DFT results

r²SCAN+rVV10 predicts that Gd,F-codoped monoclinic HfO2 (P21/c) with Gd on 12.5% of cation sites and F on 6.25% of anion sites (fully relaxed, single Hf28Gd4O60F4 SQS) has a Born effective charge Z* of Gd (average) of 3.95 e, a Born effective charge Z* of Hf (average) of 5.08 e, a Born effective charge Z* of O (average) of -2.53 e and a Born effective charge Z* of F (average) of -1.52 e.